[r2SCAN+rVV10] CH2F2 adsorbate on non-crystalline HfO2 with an areal density of 6.7 OH groups per nm², associative (non-dissociative) adsorption at 0.84 nm⁻² (remark: one small patch, and a learned potential made the glass): d_min(F_ads-Hf_surf) = 2.56 Å, maximum change in C–F bond length upon adsorption = 0.027 Å, maximum change in C–H bond length upon adsorption = -0.004 Å